Computed values

the first transition state in the aqueous cleavage of the Sn-O bond of Sn(OH)3-OIn(OH)2(H2O) (a cluster model of an oxide of In, Ga, Zn or Sn, such as IGZO or ITO) by oxalic acid (3 further explicit waters, etchant at 1 mol/L, a path on which the metal first binds the new group; at this point: Sn-O forms) was studied in B3LYP-D4/C-PCM, where its absolute value of the imaginary frequency equals 48 cm-1, its incipient Sn–O bond length equals 3.042 Å and its ∠(incoming group···central atom–leaving group) equals 141 °.

the GeH₂(OCH₃)₂ + CH₃OH → GeH(OCH₃)₃ + H₂ TS (protolysis, gas phase) (singlet-state reaction) was studied in ωB97X-D3(BJ), where its absolute value of the imaginary frequency equals 1241 cm-1, its Ge–H bond length (additional bond between the reactants) equals 2.01 Å, its order of the additional germanium-hydrogen bond between the two reacting species from Mayer analysis equals 0.14 and its total Hirshfeld charge of the reactant 1 fragment equals -0.06 e.